First-principles data

an optimally tuned hybrid with spin-orbit coupling predicts that KAgO (I4/mmm) has a calculated band gap of 3.5 eV.
the study of a defect in HSE06 (with r2SCAN's lattice and size correction) gives a substitutional antimony impurity at the germanium site (SbGe) in Sc2Ge2O7 (scandium digermanate) (Fd-3m) a defect's donor level by HSE06, below the conduction-band bottom of 1.25 eV, a defect's acceptor level by HSE06, above the valence-band top of 4.35 eV and a defect's deepest level by HSE06, from the nearer band edge of 1.25 eV.
r2SCAN, for its lowest face gives Ta5Sn (Cmmm) a surface energy of 2.03 J/m² and a work function of 4.48 eV.
DFT (r2SCAN) predicts that AgCrZrS4 (Imma) has a volume of 21 Å³/atom.